DFT results

[r²SCAN+rVV10] MoSnO3 [R3m, rhombohedral]: calculated band gap Eg = 0.00 eV
[r2SCAN] ScAg3O3 [P-1, triclinic]: crystal density = 6.73 g/cm3
[r²SCAN+rVV10] BiAlMnSc2 [P2/m, monoclinic] (remark: the magnetic order is undecided): magnetic moment = 0.65 μB/atom
[r2SCAN] In3Pd2Co4Sc3 [P-3m1, trigonal]: crystal density = 7.94 g/cm3, E_hull (compound itself excluded from the hull) = 55 meV per atom, crystal binding energy relative to isolated atoms = 4.32 eV/atom, DOS at the Fermi level = 0.36 per eV per atom
[r²SCAN+U] CrRuO4 [P2/c]: calculated band gap Eg = 0.50 eV
[r²SCAN+rVV10] ReBr2Cl2 [Cmmm, orthorhombic]: formation energy per atom = -0.61 eV/atom
[r2SCAN] Ru2Ti2Si [R3m, rhombohedral]: magnetic moment = 0.20 μB/atom
[a learned potential, on a structure that the potential relaxed and DFT didn't] WFe2Cu2S5 [P2/c, monoclinic]: equilibrium volume V0 from ML force field relaxation only (no DFT relaxation) = 18.37 Å³/atom, MLFF formation energy E_form of the MLFF-optimised structure without DFT re-optimisation = -0.368 eV/atom, energy relative to competing phases from a machine-learning potential, on a geometry optimized with the potential but not with DFT = 174 meV per atom
[r²SCAN+rVV10] NbBiO3 [P2_1/c, monoclinic]: volume per atom = 15.1 Å³/atom
[r2SCAN] B3NO6 [P1, triclinic]: compression modulus = 15 GPa
[r²SCAN+U] Ni(BF4)F2 [R-3m]: magnetic moment = 0.00 μB/atom
[r²SCAN+DMFT at 600 K with a fixed double counting] Al12VY3C12 [P-3m1, trigonal], double counting: fixed, bands: r2scan, kelvin: 600: percentage of magnetic-ion-derived states at the poorer edge of the DMFT gap Eg, reported as 0 if Eg is zero or set by a wide band = 0.00 %
[r2SCAN] KTcO5As [P-1, triclinic]: volume per atom = 13.0 Å³/atom
[r²SCAN+rVV10] Na2TeI6 [P-31c, trigonal]: crystal density = 4.49 g/cm3, E_hull (compound itself excluded from the hull) = -4 meV per atom, crystal binding energy relative to isolated atoms = 2.23 eV/atom
[r²SCAN+U] Cu2LaNaO4 [I4/mmm, tetragonal]: volume per atom = 12.3 Å³/atom
[r²SCAN+U+rVV10] Pb3TiO4 [P4/ncc]: volume per atom = 19.1 Å³/atom